When Cu4Al3 (C2/m, no. 12) ((001) biaxial strain, ε = -1%) is calculated with PBEsol, the density of states within about 0.2 eV of the Fermi energy is 0.252 states/eV per atom, the E(ε) − E(0) is 1.219 meV atom⁻¹ and the average of the two in-plane principal stresses (tension taken as positive) is -1.821 GPa.
When WMo3O12 (Pm) (+1% biaxial strain in the (001) plane) is calculated with rVV10, the reciprocal of the direction-averaged inverse hole effective mass is 1.843 m₀, the E(ε) − E(0) is 1.867 meV atom⁻¹ and the average of the two in-plane principal stresses (tension taken as positive) is 2.246 GPa.
We ran r2SCAN on MnNi (P-6m2, no. 187) (remark: not the ground state; doubtful) and found that its ρ_calc is 9.102 g/cm³, its mean NN distance is 2.437 Å, its lattice parameter along the a axis is 2.437 Å, its c lattice constant is 4.031 Å and its Ni-site bond length averaged over the 12 nearest neighbours is 2.447 Å.
We ran PBE on HfMoWTiO8 (Pmmm) (+1% biaxial strain in the (100) plane) and found that its mean atomic volume is 11.8 Å3/atom.
When TaCo2Al (P4/mmm, no. 123) is calculated with SevenNet-l3i5 (machine-learned potential) (remark: doubtful: it relaxed to a cell whose proportions differ from the given one's by over 8%), the K0 is 197 GPa.
We ran MACE-MPA-0 (machine-learned potential) on TiMoSi2 (Pmm2, no. 25) (remark: doubtful: it relaxed to a cell whose proportions differ from the given one's by over 8%) and found that its lowest optical-branch frequency at the BZ center (negative for an imaginary mode) is 82.94 cm⁻¹.
We ran PET-OMat-S (machine-learned potential) on TiNbAl4 (F222, no. 22) (remark: without LO-TO splitting) and found that its ω_max(Γ) is 334 cm⁻¹.
When wurtzite CdS (P63mc) is calculated with HSE06@PBE, the theoretical minimum direct band gap is 2.191 eV. In experiments on it, the band gap is 2.42 eV (wurtzite, at Γ).
We ran rSCAN on a two-dimensional (2D) nanosheet of Bi3SbSe6 (uniaxial ΔL/L0 = +1% along the in-plane direction orthogonal to a shortest lattice vector) (remark: doubtful) and found that its ionization energy is 6.00 eV.
When WMoO6 (Fm-3m, no. 225) (uniaxial ε_[111] = +1%, ε⊥ = 0) is calculated with PBE, the mean NN distance is 1.915 Å, the min. Mo–1NN distance is 1.914 Å and the longest Mo bond length in the first coordination shell is 1.914 Å.
We ran PBEsol on CoPt (P-6m2) (on the lattice of CoCu) and found that its mean NN distance is 2.456 Å and its Pt-site bond length averaged over the 12 nearest neighbours is 2.489 Å.
We ran PBE on CuAl (Pm-3m, no. 221) and found that its density of states within about 0.2 eV of the Fermi energy is 0.354 states/eV per atom and its average Fermi velocity is 8.227 10⁵ m/s.
We ran PBE on YMn2Ge2C (P4/mmm, no. 123) and found that its mean atomic volume is 14.0 Å3/atom.
When CeRhZn2In3 (P-4m2) is calculated with MACE-MPA-0 (machine-learned potential), the Voigt–Reuss–Hill shear modulus is 37.43 GPa, the Young's modulus E in the Hill approximation is 94.86 GPa, the c11 is 113.2 GPa, the c12 is 34.02 GPa, the c13 is 53.33 GPa and the c33 is 104.0 GPa.
We ran r2SCAN on bct C (I4/mmm) and found that its Debye temperature from elastic wave velocities is 2067 K. Measurements on C (diamond, Fd-3m) find a Debye temperature of 1860 K (approximate value).
We ran PBE on TaNiSi (F-43m, no. 216) and found that its mean atomic volume is 15.2 Å3/atom.